Calculated properties

* NiCeAs (P6̄m2): r2SCAN density 7.78 g/cm³
* Bi₁₂InPt₄ (Im3̄): r2SCAN+rVV10 states at Fermi level with spin-orbit coupling 0.50 per eV per atom
* BaCuCrS3 (Cmcm): r2SCAN Curie temperature 96 K, mean field temperature 162 K, Curie Weiss temperature 162 K, magnon bandwidth 55 meV, spin wave stiffness 72 meV Å², exchange stiffness 0.71 pJ/m
* NpY₂N₄ (Pbam): r2SCAN hole mass (along b) 4.4 m_e, hole mass (along a) 4.6 m_e